An O atom (bonded to 1 In, 1 Ga and 1 Zn at 1.78 to 2.16 Å) in a-InGaZnO<sub>4</sub> (cooling rate 270 K/ps) (sample 2, generated by quenching, no defect introduced) was studied in r²SCAN with semicore states (remark: such values missed their lab check; a learned potential made the glass), where its quadrupole coupling C_Q of ¹⁷O equals 4.55 MHz.